First-principles data

crystal	space group	functional	volume [Å³ per atom]
barium tantalum oxide BaTaO3	Pm-3m, no. 221	DFT (PBEsol)	13.6
CdGeCS	Pmm2, no. 25	r2SCAN meta-GGA	17.8